Formula & Method & Remark & Reaction enthalpy at 298 K [kJ/mol] & Gibbs energy of reaction at 100 °C and 1 bar [kJ/mol] & Gibbs energy of reaction at 200 °C and 1 bar [kJ/mol] & Gibbs energy of reaction at 300 °C and 1 bar [kJ/mol] & Gibbs energy of reaction at 400 °C and 1 bar [kJ/mol] \\
\hline
exchange reaction HfI4(g) + Al(C2H5)3(g) → Hf(C2H5)I3(g) + Al(C2H5)2I(g) & ωB97M-V//ωB97X-D3(BJ) & not checked against measurements & 1.4 & -7.8 & -10.9 & -14.1 & -17.4 \\